First-principles data

Pb2TlCl5 in P21/c, #14 by r2SCAN+rVV10 => Tl-site Vzz 5.36 ×10²¹ V/m², Tl quadrupolar asymmetry parameter ηQ 0.58
GaAu3Mn in Cmcm, #63 by r²SCAN => Mn-site Vzz -0.69 ×10²¹ V/m², Mn quadrupolar asymmetry parameter ηQ 0.15, abs(CQ) for Mn 5.47 MHz, highest-frequency Mn NQR line 1.63 MHz, Ga-site Vzz -1.10 ×10²¹ V/m², Ga quadrupolar asymmetry parameter ηQ 0.55
Zn2Ca3 in P42/mnm, #136 by r²SCAN => Zn-site Vzz 0.90 ×10²¹ V/m², Zn quadrupolar asymmetry parameter ηQ 0.62, abs(CQ) for Zn 2.64 MHz, highest-frequency Zn NQR line 0.744 MHz
IrSnAuS3 in Cmcm, #63 by r²SCAN => Sn-site Vzz -16.3 ×10²¹ V/m², Sn quadrupolar asymmetry parameter ηQ 0.42